Simulation summary

Si₀.₅Ge₀.₅(100)-(2×1) with one H on each dimer atom versus amorphous SiO₂ with 4.1 OH per nm², initial uptake of GeCl4 with no inhibitor, at 10 Pa precursor by transition-state theory on r2SCAN+rVV10 (no better than guessing on published processes) (remark: this method missed its lab check on sticking probabilities; first steps on ideal surfaces, not a film's selectivity; one patch of a glass that a learned potential made; the limits are for a further step that takes 1 s or no time; the reference surface relaxed to a lower form; the slab has a lower form; this approach missed its lab check on selectivity; uptake on H-terminated SiGe may be too low; uptake on SiO2 may be too high) -> lower limit of log10 of the uptake rate on H-terminated SiGe over that on SiO2 (400 °C) -6.0, lower limit of log10 of the uptake rate on H-terminated SiGe over that on SiO2 (500 °C) -5.3, lower limit of log10 of the uptake rate on H-terminated SiGe over that on SiO2 (600 °C) -4.5, upper limit of log10 of the uptake rate on H-terminated SiGe over that on SiO2 (400 °C) -3.0, upper limit of log10 of the uptake rate on H-terminated SiGe over that on SiO2 (500 °C) -2.4, upper limit of log10 of the uptake rate on H-terminated SiGe over that on SiO2 (600 °C) -2.0